Computed values

monoclinic Sn₃GeO₈ (space group Cm) by DD-r2SCANH => theoretical widest gap in the density of states around EF 5.385 eV, theoretical HOMO-LUMO energy gap ΔEHL 5.385 eV
monoclinic PdCuTe₄ (space group P2/m) by DFT-PBEsol (remark: doubtful: this method may have relaxed the cell to another structure than the given one) => electronic density of states near the Fermi level (within about 0.4 eV) 0.557 states/eV per atom
MgHgZnTe3 (space group Cm) by DFT-HSE06 => formation energy -0.64 eV atom⁻¹
tetragonal Fe₂PtPdNi₂(110) surface (space group P4/mmm), 5.6 Å film by DFT-r2SCAN => total magnetic moment per atom 1.48 Bohr magnetons per atom
monoclinic AgCu₂ (space group Cm), neutral Cu antisite on the Ag site (site 1 of 3), 36-atom cell, Cu-rich by DFT-r2SCAN => E_form 0.36 eV
monoclinic KRb₂Ag₃O₆ (space group P2/m) by vdW-DF-C09 => formation energy -0.85 eV atom⁻¹
Ca3La2 (space group R-3m), neutral Ca vacancy (next to 9 Ca and 3 La), 35-atom cell by OFR2 => electronic density of states near the Fermi level (within about 0.4 eV) 1.392 states/eV per atom
YCu₂Si₂, (100) film, about 8 Å thick, with Au for the outermost Cu by DFT-PBEsol => electronic density of states near the Fermi level (within about 0.2 eV) 0.465 states/eV per atom
trigonal PbMn₂Cl₆(112̄0) surface (space group P3̄1m), 9.7 Å film by HSE12s => electron affinity χ 3.24 eV
Hf5In (space group P4/mmm) by PET-OMat-S (machine-learned potential) => V/N 22.4 A^3/atom
AgCu6 (space group Immm), (110) surface, 8.4 Å film by DFT-r2SCAN => E_vac − EF 4.73 eV
trigonal CrCdO₆I(112̄0) surface (space group P312), 5.1 Å film by DFT-HSE06 (remark: not the ground state) => mean NN distance 1.791 Å, height difference between the highest and lowest nuclei in the film 4.880 Å, minimum nearest-neighbour distance 1.618 Å